DFT results

Calculations on WMoTe₂Se₂ in P3m1, No. 156 with r2SCAN+rVV10 shifted to the HSE06 gap yield a refractive index at long wavelengths of 3.78, an electronic permittivity of 14.3, a refractive index at 589 nm of 4.31, a birefringence at long wavelengths of 0.791, a birefringence at 589 nm of 0.863 and an onset of direct absorption at 1 per μm of 1.49 eV.
With r2SCAN+rVV10 shifted to the HSE06 gap, we obtain for Sr4SbAsBr2 in P2/m a refractive index at long wavelengths of 2.39, an electronic permittivity of 5.71, a refractive index at 589 nm of 2.86, a birefringence at long wavelengths of 0.041, a birefringence at 589 nm of 0.289 and an onset of direct absorption at 1 per μm of 1.74 eV.